Calculated properties

r²SCAN gives Mn13Pd7Zn in C2 a largest atomic magnetic moment of 4.03 μ_B, a magnetic polarization J of 0.00 T, an absolute DOS spin polarization at E_F of 0.00 % and a ferromagnetic stabilization energy relative to the lowest competing magnetic order of -259 meV per magnetic atom.

r²SCAN predicts that Fe6TeO12 in R-3 has a largest atomic magnetic moment of 3.81 μ_B, a magnetic polarization J of 0.00 T and a ferromagnetic stabilization energy relative to the lowest competing magnetic order of -181 meV per magnetic atom.

r²SCAN predicts that Ti5N4 in I4/m (remark: the magnetic order is undecided) has a largest atomic magnetic moment of 0.15 μ_B, a magnetic polarization J of 0.00 T, an absolute DOS spin polarization at E_F of 0.00 % and a ferromagnetic stabilization energy relative to the lowest competing magnetic order of -3 meV per magnetic atom.

r²SCAN+rVV10 predicts that Mn2Au3Sb3 in P6_3cm (remark: the magnetic order is undecided) has a largest atomic magnetic moment of 4.30 μ_B, a magnetic polarization J of 0.56 T, an absolute DOS spin polarization at E_F of 40 % and a ferromagnetic stabilization energy relative to the lowest competing magnetic order of 2 meV per magnetic atom.

r²SCAN+rVV10 gives CrP2N5 in P-1 a largest atomic magnetic moment of 3.04 μ_B, a magnetic polarization J of 0.00 T and a ferromagnetic stabilization energy relative to the lowest competing magnetic order of -32 meV per magnetic atom.

r²SCAN predicts that Y3FeAl3Si2 in P-62m has a largest atomic magnetic moment of 2.17 μ_B, a magnetic polarization J of 0.00 T, an absolute DOS spin polarization at E_F of 0.00 % and a ferromagnetic stabilization energy relative to the lowest competing magnetic order of -225 meV per magnetic atom.

r²SCAN gives CuAl3O6 in R32 a largest atomic magnetic moment of 0.97 μ_B, a magnetic polarization J of 0.00 T and a ferromagnetic stabilization energy relative to the lowest competing magnetic order of -127 meV per magnetic atom.

HSE06+D3 predicts that Cu3SnO5 in P1 has a largest atomic magnetic moment of 0.74 μ_B, a magnetic polarization J of 0.00 T and a ferromagnetic stabilization energy relative to the lowest competing magnetic order of -28 meV per magnetic atom.

r²SCAN predicts that GdAsO3 in Cm (remark: the magnetic order is undecided) has a largest atomic magnetic moment of 6.86 μ_B, a magnetic polarization J of 0.36 T and a ferromagnetic stabilization energy relative to the lowest competing magnetic order of -2 meV per magnetic atom.

r²SCAN predicts that VCr3Ni3 in Pm (remark: the magnetic order is undecided) has a largest atomic magnetic moment of 2.63 μ_B, a magnetic polarization J of 0.09 T and an absolute DOS spin polarization at E_F of 16 %.

r²SCAN+U predicts that Fe9Ti3O16 in P1 has a largest atomic magnetic moment of 3.94 μ_B, a magnetic polarization J of 1.06 T and a ferromagnetic stabilization energy relative to the lowest competing magnetic order of -60 meV per magnetic atom.

r²SCAN gives Cu2ScAlCr8S16 in P-4m2 a largest atomic magnetic moment of 2.78 μ_B, a magnetic polarization J of 0.00 T and a ferromagnetic stabilization energy relative to the lowest competing magnetic order of -2 meV per magnetic atom.

r²SCAN gives KCrVOS2 in Imma a largest atomic magnetic moment of 2.23 μ_B, a magnetic polarization J of 0.00 T and a ferromagnetic stabilization energy relative to the lowest competing magnetic order of -211 meV per magnetic atom.

r²SCAN gives Mn2FeN2 in I4/mmm a largest atomic magnetic moment of 3.38 μ_B, a magnetic polarization J of 0.00 T, an absolute DOS spin polarization at E_F of 0.00 % and a ferromagnetic stabilization energy relative to the lowest competing magnetic order of -211.1 meV per magnetic atom.

r²SCAN+U predicts that CoSc2ZrO6 in Ibca (remark: the magnetic order is undecided) has a largest atomic magnetic moment of 2.63 μ_B and a ferromagnetic stabilization energy relative to the lowest competing magnetic order of -1 meV per magnetic atom.

r²SCAN gives ScNb3Mn4Be4 in P-4m2 a largest atomic magnetic moment of 2.49 μ_B, a magnetic polarization J of 0.00 T, an absolute DOS spin polarization at E_F of 0.00 % and a ferromagnetic stabilization energy relative to the lowest competing magnetic order of -205.4 meV per magnetic atom.